Within WC, tetragonal HfTiCu [#107] (+3% uniaxial strain parallel to [100]) is found to have a volume of 16.6 Å³/atom.
γ-TiCu was studied in DFT (r2SCAN) (remark: without LO-TO splitting), where its highest zone-center phonon equals 313 cm-1.
Within DFT (PBEsol), trigonal LiRhSe2 [#164] is found to have an elastic constant C13 of 38.54 GPa, an elastic constant C33 of 64.78 GPa, an elastic constant C44 of 32.85 GPa, a Poisson's ratio (Hill average) of 0.261, a longitudinal speed of sound in a polycrystal of 4.183 km/s and a transverse speed of sound in a polycrystal of 2.379 km/s.
Zr3Cd3Cu2 [P-62m] (on the lattice of Zr3Au3Cu2) was studied in hybrid DFT (HSE06), where its density of states within about 0.2 eV of the Fermi level equals 0.832 states/eV per atom.